First-principles data

crystal, space group, system, functional, remark, result, experiment
SnHfTi2O8, "P3m1, no. 156", -, GGA-PBEsol, -, average volume per atom 26.7 Å³/atom, -
AlBN2, "P3m1, no. 156", "Fe_Al center, -1.6% biaxial strain in the (0001) plane, 1/9 doping", HSE06, -, calculated E_gap (HOMO-LUMO) 3.110 eV; total spin moment ms of the cell 5 Bohr magnetons; maximum local spin moment 3.817 Bohr magnetons, -
CuPt-ordered InGaP2, R3m, "neutral Ga-on-In antisite, 28-atom cell", GGA-PBEsol, -, mean radial shift ⟨Δr⟩ of the defect's first neighbours (negative if inward) -0.140 Å; max. displacement of host atoms 0.148 Å, -
Fe6CoPtPd2Ni2, "Cm, no. 8", -, GGA-PBEsol, -, average volume per atom 12.1 Å³/atom, -
fluorite-type nickel disilicide, -, "Mn_Ni center, sublattice concentration 1/8", vdW-DF2, -, electronic density of states near the Fermi level (within about 0.4 eV) 0.229 states/eV per atom, -
KRbNiO2, Cmcm, -, GGA-PBE, -, mean separation ⟨d⟩ between potassium and its 5 closest neighbors 2.905 Å, -
LiGaS2 (lithium thiogallate), "P-3m1, no. 164", "(10-10) face, thickness t = 12.2 Å", GGA-PBEsol, -, average distance from each atom to its closest neighbor 2.453 Å; vertical distance between the film's topmost and bottommost nuclei 11.34 Å; shortest nearest-neighbor distance 2.349 Å, -
InAl6P7, "Cm, no. 8", "neutral V_P center (site 5 of 7), supercell of 42 atoms", GGA-PBEsol, "doubtful: the moment doesn't fit the electron count, so bands are partly filled on this k-mesh", total spin moment ms of the cell 0.879 Bohr magnetons; maximum local spin moment 0.052 Bohr magnetons, -
alpha-quartz-type beryllium fluoride, -, -, revTPSS, -, calculated bandgap 8.96 eV, -
Pt2Mo-type VNi2, Immm, "(100) surface, 3.8 Å film", GGA-PBE, -, work function 4.50 eV, -
Ca2Pd3Ge, "R-3m, no. 166", "neutral Ca_Ge center, 24-atom supercell, referenced to the pure elements", optB86b-vdW, doubtful: it includes the strain energy of another functional's geometry, defect formation energy 2.21 eV, -
ordered Zr0.5Ti0.5Se2, "P2/m, no. 10", -1.5% biaxial strain in the (100) plane, LDA, -, electronic density of states near the Fermi level (within about 0.4 eV) 0.269 states/eV per atom, -
YMn6Sn2Ge4, "P-6m2, no. 187", -, TPSS, -, net magnetization 0.92 Bohr magnetons per atom, -
YLaGe2O7, C2, -, GGA-PBEsol, -, formation energy from the elements -2.64 eV/atom, -
Ni3PtPd2Au2, "Fmm2, no. 42", -, MACE-MPA-0 (machine-learned potential), -, formation energy from the elements 0.09 eV/atom, -
molysite (ferric chloride), -, "atomically thin sheet, 3 ML", rVV10, not the ground state, electron affinity (EA) 6.90 eV, -
cubic BaZrO3, Pm-3m, "neutral Ba interstitial, 40-atom cell", revTPSS, -, calculated widest gap in the density of states around EF 2.369 eV; calculated E_gap (HOMO-LUMO) 0.000 eV, "undoped BaZrO3 (cubic perovskite, Pm-3m): band gap = 5.3 eV"
PtCuAl3, P3m1, -, PET-MAD-S 1.6 (machine-learned potential), -, stiffness matrix element C44 70.25 GPa; VRH Poisson's ratio 0.234; polycrystalline longitudinal sound velocity 5.635 km s⁻¹; isotropic aggregate VS 3.319 km s⁻¹; ΘD (elastic) 440.2 K, -
BiSbTe3, "R3m, no. 160", "atomically thin sheet, 3 ML", PBE+D3(BJ), -, energy of cleavage 0.47 J/m2, -
FePtNi2, Imma, "(110) surface, 8.5 Å film", MACE-MPA-0 (machine-learned potential), -, E_surf 1.82 J/m2, -
TaTi3N4, "P-3m1, no. 164", "neutral Ta_Ti center (site 2 of 2), 32-atom supercell, referenced to the pure elements", PET-OMat-S (machine-learned potential), -, defect formation energy 1.08 eV, -
Zr2TaC2N, "I4/mmm, no. 139", "Sn_Zr center, sublattice concentration 1/10", TPSS, -, electronic density of states near the Fermi level (within about 0.4 eV) 0.282 states/eV per atom, -
BiSbSe2Te, "R3m, no. 160", "P_Te center, sublattice concentration 1/7", LDA, doubtful: it includes the strain energy of another functional's geometry, ΔE_sub 1.26 eV, -
Pt6SiGe2, "P-6, no. 174", -, PET-OMat-S (machine-learned potential), doubtful: the cell and its end members may not have kept one structure, ΔE_mix vs. P-62m Pt2Si and P-62m Pt2Ge 4.583 meV/atom, -